First-principles data

HSE06 on r2SCAN+rVV10 geometries run on wurtzite ZnO co-doped with Li (16.7% of cation sites) and B (16.7% of cation sites), stress-free, one Zn32Li8B8O48 SQS, homogeneous ferroelectric reversal along the path through the layered-hexagonal nonpolar reference finished: calculated band gap (at the transition state) = 2.91 eV
HSE06 on r2SCAN+rVV10 geometries run on wurtzite AlN with In on 8.33% of the cation sites, (0001) film at +2% biaxial strain, one quasi-random Al44In4N48 cell, lowest unconstrained path found for polarization reversal in 48 formula units finished: calculated band gap (at the transition state) = 4.21 eV
HSE06 on r2SCAN+rVV10 geometries run on scandium-doped ZrO2 in the polar Pca2_1 phase, Sc on 6.25% of cation sites with compensating V_O on 1.56% of O sites, (111) thin film, in-plane biaxial strain +2%, one Zr30Sc2O63 quasirandom supercell, homogeneous ferroelectric switching with the path passing through the tetragonal polymorph finished: calculated band gap (at the transition state) = 5.30 eV
HSE06 on r2SCAN+rVV10 geometries run on AbA CaC-stacked van der Waals heterostructure of monolayer WSSe (S-W-Se, S side down) on monolayer MoSe2, site order bottom to top, uppercase = anion, coherently strained layers (remark: not checked against measurements) finished: calculated band gap = 1.46 eV